orthorhombic Sr2CaAsN in Imma, positive charge carriers (holes); r²SCAN + spin-orbit coupling (remark: The undoped crystal's own electrons and holes change the coefficient by 10 μV/K or more up to 10¹⁸ per cm³ at 900 K, and the second set's often at heavier doping and lower temperature too. Those values hang on the gap, and on giving electrons and holes the same relaxation time. r2SCAN usually makes a gap too narrow. HSE06 gives these bands a gap of 1.09 eV); highest power factor over relaxation time (300 K): 8.3 ×10¹⁰ W/(m K² s); highest power factor over relaxation time (600 K): 29 ×10¹⁰ W/(m K² s); highest power factor over relaxation time (900 K): 51 ×10¹⁰ W/(m K² s)
painite (CaAl9ZrO15(BO3)), at 300 K; DFT (r2SCAN); frequency below which heat is carried in 100 nm grains (50%): 114 cm-1; frequency below which heat is carried in 100 nm grains (90%): 391 cm-1